We ran r2SCAN on Bi-substituted SiGe (F-43m, Ge-site dopant fraction 6.25%, dopant concentration 1.5×10²¹ cm⁻³) (ordered alloy, periodic dopants in charge state q = 0, undoped lattice parameters from r2SCAN, w/o SOC) (remark: not checked against measurements) and found that its Fermi level above the conduction band edge (undoped host with as many electrons in rigid bands) is 0.359 eV and its density of states at the Fermi level (undoped host with as many electrons in rigid bands) is 6.9e+21 per eV per cm³.

We ran r2SCAN on InGaZnO4 (R3m) with Zr on 25% of the Ga sites (3.1×10²¹ cm⁻³) (crystal with Ga and Zn in separate layers, periodic array of neutral dopants, at the undoped r2SCAN lattice, no spin-orbit coupling) (remark: not checked against measurements) and found that its Fermi level above the conduction band edge (undoped host with as many electrons in rigid bands) is 1.979 eV and its density of states at the Fermi level (undoped host with as many electrons in rigid bands) is 3.4e+21 per eV per cm³.

When Al-doped ZnO (P63mc, 6.25% of Zn sites substituted, 2.6×10²¹ cm⁻³) (neutral dopants arranged periodically, fixed undoped r2SCAN cell, without spin-orbit interaction) is calculated with TASK on r2SCAN geometries (remark: not checked against measurements), the Fermi level above the conduction band edge is 1.684 eV.

When the 3C polytype of SiC (F-43m) with bismuth substituting for 3.7% of the silicon at a dopant density of 1.8×10²¹ cm⁻³ (neutral dopants arranged periodically, fixed undoped r2SCAN cell, without spin-orbit interaction) is calculated with r2SCAN (remark: not checked against measurements), the Fermi level above the conduction band edge is 0.693 eV.

When F-doped InGaZnO4 (R3m, 1.56% of O sites, 7.7×10²⁰ cm⁻³) (crystal with Ga and Zn in separate layers, periodic array of neutral dopants, site beside 1 Ga and 3 Zn, at the undoped r2SCAN lattice, site symmetry 3m, no spin-orbit coupling) is calculated with LAK on r2SCAN geometries (remark: not checked against measurements; another form is close in energy, and other methods may prefer it), the Fermi level above the conduction band edge is 0.965 eV.

When Ti-doped ZnO (P63mc, 2.78% of Zn sites substituted, 1.2×10²¹ cm⁻³) (neutral dopants arranged periodically, fixed undoped r2SCAN cell, without spin-orbit interaction) is calculated with r2SCAN (remark: not checked against measurements), the Fermi level above the conduction band edge is 1.607 eV.

We ran r2SCAN on the monoclinic β polymorph of Ga2O3 (C2/m) with O-site Br doping (site fraction 5.56%, dopant density 3.2×10²¹/cm³) (periodic array of neutral dopants, site beside 3 Ga (1 of them tetrahedral), at the undoped r2SCAN lattice, no spin-orbit coupling) (remark: not checked against measurements; forms that distort the whole host were lower) and found that its Fermi level above the conduction band edge (undoped host with as many electrons in jellium) is 1.909 eV.

When the P6₃mc phase of ZnO with 2.08% of its zinc atoms replaced by titanium (8.8×10²⁰ cm⁻³) (neutral dopants arranged periodically, fixed undoped r2SCAN cell, without spin-orbit interaction) is calculated with r2SCAN (remark: not checked against measurements), the Fermi level above the conduction band edge (undoped host with as many electrons in rigid bands) is 1.471 eV and the density of states at the Fermi level (undoped host with as many electrons in rigid bands) is 2.6e+21 per eV per cm³.

We ran r2SCAN on the 4H polytype of SiC (P6₃mc) with phosphorus substituted for 2.08% of its silicon atoms (1.0×10²¹ dopants per cm³) (ordered array of neutral impurities on quasi-cubic (k) sites, 4 nearest-neighbor C, pure host's r2SCAN lattice, local symmetry 3m, spin-orbit coupling neglected) (remark: not checked against measurements; another form is close in energy, and other methods may prefer it) and found that its Fermi level above the conduction band edge is 0.328 eV.

When InGaZnO4 (R3m) with Si on 11.1% of the Ga sites (1.4×10²¹ cm⁻³) (crystal with Ga and Zn in separate layers, periodic array of neutral dopants, at the undoped r2SCAN lattice, no spin-orbit coupling) is calculated with LAK on r2SCAN geometries (remark: not checked against measurements), the Fermi level above the conduction band edge (undoped host with as many electrons in rigid bands) is 1.309 eV and the density of states at the Fermi level (undoped host with as many electrons in rigid bands) is 2.1e+21 per eV per cm³.

We ran LAK on r2SCAN geometries on Bi-substituted 3C-SiC (F-43m, 1.56% of the Si sublattice, dopant concentration 7.6×10²⁰ cm⁻³) (neutral dopants arranged periodically, fixed undoped r2SCAN cell, without spin-orbit interaction) (remark: not checked against measurements) and found that its Fermi level above the conduction band edge (undoped host with as many electrons in jellium) is 0.411 eV.

When InAs (F-43m) with Te on 3.12% of the As sites (5.6×10²⁰ cm⁻³) (periodic array of neutral dopants, at the undoped r2SCAN+rVV10 lattice, no spin-orbit coupling) is calculated with HSE06 on r2SCAN geometries (remark: not checked against measurements; the sampled k-points may miss some valleys), the Fermi level above the conduction band edge is 1.358 eV.